Simulation summary

[r²SCAN+rVV10] α-quartz SiO2(10-10) with a vicinal silanol density of 7.6 nm⁻², etch step (*O)Si(OH)3 + H2O(g) + H2O(g) → *OH + H2O(g) + Si(OH)4(g) (H2O breaking the last Si-O back bond, with a second H2O as the proton's relay; once the site has reacted with 2 H2O), A_cell = 1.31 nm² (remark: other bonds change too): top of the slab's occupied states relative to vacuum at the end of the step, with any evolved gas removed = -8.13 eV, lowest unoccupied energy level of the slab relative to vacuum after the reaction step and removal of any gaseous product = -1.80 eV, change in perpendicular dipole moment per cell from the starting surface to the end of the step (positive towards the vacuum, any evolved gas removed) = -0.08 e Å
[r²SCAN+rVV10] (0001)-oriented β-Si3N4 covered by NH2 and NH species at respective areal densities of 6.0 and 6.0 per nm², etch step (*N)2(*NH)SiCl + HF(g) → (*N)(*NH)SiClF + *NH (HF breaking the Si-N back bond (to *N)), A_cell = 1.50 nm²: E_HOMO − E_vac of the slab before reaction = -4.51 eV, E_LUMO (slab, before reaction, vs. vacuum) = -0.59 eV, change in surface-normal dipole per cell with products adsorbed vs. the pre-reaction surface (outward positive) = 0.06 e Å
[r²SCAN+rVV10] amorphous Si2N2O with 1.7 × 10¹⁴ NH2/cm², 3.4 × 10¹⁴ OH/cm² and 3.4 × 10¹⁴ NH/cm², etch step (*NH)(*O)SiF2 + HF(g) → (*NH)SiF3 + *OH (HF breaking the Si-O back bond; once the site has reacted with 1 HF), at the Si coordinated before reaction to two F (1.58, 1.60 Å), one O (1.62 Å) and one N (1.68 Å), the 1.62 Å bond breaking, 1.18 nm² cell (remark: one patch of a glass that a learned potential made; one site of one small amorphous model; the surface is metastable, as it has a lower form): E_HOMO − E_vac of the slab before reaction = -5.51 eV, E_LUMO (slab, before reaction, vs. vacuum) = -1.11 eV
[r²SCAN+rVV10] clean (10-10) surface of AlN, reaction AsH3(g) → AsH2* + H* (dissociative adsorption; AsH2 goes to the Al atom and H to the N atom) at two top atoms that face each other across a trough (bare Al and bare N), A_cell = 1.23 nm² (remark: its k-points omit Γ, so the gap may be too wide): E_HOMO − E_vac of the slab before the reaction step = -5.84 eV, pre-reaction slab LUMO (vs. vacuum) = -2.42 eV
[r²SCAN+rVV10] bare (110) surface of GaP, etch step *Ga + *PH2 + HF(g) → *Ga-F + PH3(g) (HF turning PH2 into PH3; once the site has reacted with 2 HF), A_cell = 1.25 nm² (remark: its k-points omit Γ, so the gap may be too wide): E_HOMO − E_vac of the slab before reaction = -5.78 eV, E_LUMO (slab, before reaction, vs. vacuum) = -3.92 eV, top of the slab's occupied states relative to vacuum at the end of the step, with any evolved gas removed = -6.24 eV, lowest unoccupied energy level of the slab relative to vacuum after the reaction step and removal of any gaseous product = -4.37 eV
[r²SCAN+rVV10] Br-terminated Si(100)-(2×1) (one Br per dimer atom), etch step (*Si)SiBr3 + Cl2(g) → *SiCl + SiBr3Cl(g) (Cl2 breaking the last Si-Si back bond; once the site has reacted with 2 Br2), A_cell = 1.18 nm² (remark: includes the strain of a crowded layer; its k-points omit Γ, so the gap may be too wide; may include the relief of strain in an etched pit): top of the slab's occupied states relative to vacuum at the end of the step, with any evolved gas removed = -5.97 eV, lowest unoccupied energy level of the slab relative to vacuum after the reaction step and removal of any gaseous product = -4.46 eV
[r²SCAN+rVV10] hydroxylated monoclinic ZrO2 (-111) with a bridging OH density of 4.5 nm⁻², reaction O-H* + Sn(NMe2)4 → O-Sn(NMe2)3* + HNMe2 (first ligand exchange), A_cell = 1.33 nm²: E_HOMO − E_vac of the slab before the reaction step = -6.53 eV, pre-reaction slab LUMO (vs. vacuum) = -2.10 eV, outward dipole moment of the cell at the transition state relative to the unreacted surface = 0.38 e Å
[r²SCAN+rVV10] Si0.5Ge0.5(100)-2×1 with one F saturating the dangling bond of each dimer atom, etch step (*GeF)(*Si)2SiF + H(g) → (*Si)2SiHF + *GeF• (H• breaking the Si-Ge dimer bond, from the Si side), at a site with one Si that starts bonded to F at 1.60, Si at 2.35, Si at 2.36 and Ge at 2.47 Å, whose 2.47 Å bond breaks, 1.22 nm² cell (remark: its k-points omit Γ, so the gap may be too wide; one random arrangement of the alloy): E_HOMO − E_vac of the slab before reaction = -7.05 eV, E_LUMO (slab, before reaction, vs. vacuum) = -5.64 eV
[r²SCAN+rVV10] bare surface of noncrystalline Al2O3, etch step COF2(g) → COF (on 1 Al and 1 O) + F (on 1 Al), with the surface's O-Al parted (COF2 breaking its C-F bond), A_cell = 1.11 nm² (remark: one patch of a glass that a learned potential made): E_HOMO − E_vac of the slab before reaction = -7.20 eV, E_LUMO (slab, before reaction, vs. vacuum) = -2.90 eV, change in surface-normal dipole per cell with products adsorbed vs. the pre-reaction surface (outward positive) = -0.13 e Å
[r²SCAN+rVV10] H-terminated 4H-SiC(11-20), reaction CH4(g) + H* → CH3* + H2(g) (exchange with a surface group; the two bonds swap partners) at a surface Si atom, A_cell = 1.07 nm² (remark: its k-points omit Γ, so the gap may be too wide): E_HOMO − E_vac of the slab before the reaction step = -5.60 eV, pre-reaction slab LUMO (vs. vacuum) = -1.64 eV, highest occupied orbital energy E_HOMO of the reacted slab (vacuum level at zero, any gaseous product desorbed) = -5.49 eV
[r²SCAN+rVV10] H-terminated 4H-SiC(11-20), neutral As atom on Si's site, A_cell = 1.07 nm² (remark: its k-points omit Γ, so the gap may be too wide): highest occupied level of the slab (with As in the fifth atomic layer, relative to vacuum) = -2.22 eV, lowest unoccupied level of the slab (with As in the fifth atomic layer, relative to vacuum) = -2.12 eV, highest occupied level of the slab (with As in the top atomic layer, without that site's H, relative to vacuum) = -5.40 eV, lowest unoccupied level of the slab (with As in the top atomic layer, without that site's H, relative to vacuum) = -1.95 eV
[r²SCAN+rVV10] hydroxylated MgO(111), 13.1 bridging OH/nm², etch step *Mg + *OH + HF(g) + NH3(g) → *Mg-F + H2O(g) + NH3(g) (HF turning OH into H2O, with NH3 as the proton's relay), A_cell = 0.91 nm²: E_HOMO − E_vac of the slab before reaction = -3.81 eV, E_LUMO (slab, before reaction, vs. vacuum) = -0.59 eV